Simulation summary

formula & space group & method & result \\
\hline
MgCu$_2$SiTe$_3$Se & #8 & r²SCAN & E$_{form}$ -0.4 eV atom⁻¹ \\
Mg$_4$SnSiO$_8$ & #156 & GGA-PBEsol & stiffness matrix element C13 61.22 GPa; stiffness matrix element C33 300.8 GPa; stiffness matrix element C44 38.18 GPa; ν$_H$ 0.338; polycrystalline P-wave velocity 6.373 km s⁻¹; transverse acoustic velocity v$_T$ in polycrystalline form 3.153 km s⁻¹ \\
NaLaHf$_2$O$_6$ & #146 & r²SCAN & Hill-averaged shear modulus G$_H$ 67.45 GPa; VRH Young's modulus 176.4 GPa; stiffness matrix element C11 291.0 GPa; stiffness matrix element C12 120.2 GPa; stiffness matrix element C13 95.20 GPa \\
ZnAg$_3$ & #221 & DFT-LDA & electronic DOS in a window of about ±0.2 eV centered on the Fermi energy 0.266 states/eV per atom; mean Fermi speed 12.25 10⁵ m/s \\